Simulation summary

Calculations on Mn2InB2 (space group Cmmm) with HISS yield a density of electronic states g(E) within roughly 0.2 eV on either side of the Fermi level of 0.167 states/eV per atom.
With HSE06, we obtain for Y3InN (space group Pm-3m) ((001) biaxial strain, ε∥ = +2.25%, ε⊥ = 0) a density of electronic states g(E) within roughly 0.2 eV on either side of the Fermi level of 0.374 states/eV per atom, an E(ε) − E(0) of 15.07 meV atom⁻¹ and a ⟨σ∥⟩ (tension positive) of 4.573 GPa.
With PBEsol+SOC, we obtain for Ca2AgMg (space group Amm2) a density of electronic states g(E) within roughly 0.2 eV on either side of the Fermi level of 0.722 states/eV per atom.
Calculations on HfSnS2Te2 (space group P3m1) (+2% uniaxial strain along [11-20]) with MS-B86bl yield a density of electronic states g(E) within roughly 0.2 eV on either side of the Fermi level of 0.195 states/eV per atom.
With HSE06, we obtain for YCo2Ge2 (space group I4/mmm) (biaxial ε∥ = +3%, (001) plane) a density of electronic states g(E) within roughly 0.2 eV on either side of the Fermi level of 0.259 states/eV per atom, an E(ε) − E(0) of 23.09 meV atom⁻¹ and a ⟨σ∥⟩ (tension positive) of 7.737 GPa.
Calculations on tetragonal MoB (biaxial ε∥ = -0.8%, (100) plane) with OFR2 yield a density of electronic states g(E) within roughly 0.2 eV on either side of the Fermi level of 0.333 states/eV per atom, an E(ε) − E(0) of 2.752 meV atom⁻¹ and a ⟨σ∥⟩ (tension positive) of -5.099 GPa.
Calculations on MoAs2 (space group C2/m) (P = 10 GPa) with optPBE-vdW yield a density of electronic states g(E) within roughly 0.2 eV on either side of the Fermi level of 0.346 states/eV per atom.
With PBEsol, we obtain for HfMo2VC4 (space group P4/mmm) a density of electronic states g(E) within roughly 0.2 eV on either side of the Fermi level of 0.464 states/eV per atom, a Voigt–Reuss–Hill shear modulus of 198.8 GPa, a Hill-averaged Young's modulus of 493.2 GPa, a C11 of 663.3 GPa, a C12 of 143.9 GPa and a C13 of 139.8 GPa.